Simulation summary

According to r²SCAN+rVV10, wurtzite GaN with Mg on 4.17% of the cation sites and Sn on 4.17% of the cation sites (stress-free, one quasi-random Ga44Mg2Sn2N48 cell, lowest unconstrained path found for polarization reversal in 48 formula units) (remark: not checked against measurements) has an activation barrier for ferroelectric switching of 113.6 meV per formula unit.

According to r²SCAN+rVV10, the band of the symmetric Mo-F stretch of F bonded to three Mo (one mode per cell) at the reacting site after the step WF6 → WF5* + F* on clean Mo(110) surface (1.1 nm² per periodic cell) (remark: such values missed their lab check in r2SCAN+rVV10; the product may have lower forms) has a wave number (harmonic) of 412 cm⁻¹.